Calculated properties

Q: What does ωB97M-V/SMD//B3LYP-D4 give for the transition state in the aqueous cleavage of the Si-O bond of Si(CH3)(OH)2-OSiH3 (a cluster model of a low-k organosilicate) by water (1 further explicit water, in pure water, direct path with no adduct; at this point: Si-O forms, Si-O breaks and 2 H transfers)?
A: The Wiberg bond order (WBO) of the silicon–oxygen bond to the leaving group is 0.45, the IAO net charge q(Si) of the central atom is 1.78 e, the q_IAO(leaving O) is -1.00 e and the Wiberg index of the developing Si···O bond is 0.58.

Task: estimate the DFT (PBEsol) result for the band of the symmetric Hf-O stretch of O bonded to two Hf (mixed with the symmetric Hf-O stretch of OH bonded to two Hf; one mode per cell) at the reacting site after the step Hf-O-H* + HfCl4 → Hf-O-HfCl3* + HCl (earlier: HfCl4 binds at O-H and loses Cl as HCl, then H2O replaces the grafted group's Cl with OH, releasing HCl (three times)) on SiO2(101) (α-cristobalite, 4.9 single silanols/nm²) (A_cell = 1.6 nm²) (remark: such values missed their lab check in r2SCAN+rVV10; the product may have lower forms; less sure, as it couples to atoms that were held).
Answer: harmonic vibrational wavenumber ν̃ 617 cm⁻¹

Task: estimate the HSE06 ΔSCF on r2SCAN+rVV10 geometries result for an N atom (in C4H13N2Si; bonded to 2 C and Si) of the adsorbed product of the step O-H* + SiH(NMe2)3 → O-SiH(NMe2)2* + HNMe2 on hydroxylated anatase TiO2(001), with 4.7 terminal OH per nm² (coverage 0.78 per nm²) (remark: its lab check passed, but had no case like this; the real surface's full reconstruction is left out; the product may have lower forms).
Answer: N 1s binding energy (referenced to the vacuum level of the adsorbate-free surface, calibrated to one measured line) 403.94 eV

Task: estimate the HSE06 hybrid DFT result for a zinc-on-aluminum substitution complexed with a sulfur-on-nitrogen substitution in wurtzite AlN (P63mc) (ground-state structure at each charge state q) (remark: not checked against measurements).
Answer: minimum principal component of the elastic dipole tensor, charge state +1, Fermi level at the valence band maximum (positive for expansion) 17.4 eV, median eigenvalue of P_ij for q = +1 and E_F = E_v (positive = lattice expansion) 19.9 eV and largest principal value of the elastic dipole tensor in charge state +1 with the Fermi level at the VBM (positive for lattice expansion) 22.9 eV